When ordered BeSiP₁.₅As₀.₅ (C2) is calculated with GGA-PBEsol (remark: without LO-TO splitting), the highest-frequency Γ mode without LO–TO splitting is 600 cm^-1. When V4FeW3 (Im-3m) is calculated with TASK, the calculated band gap is 0.00 eV.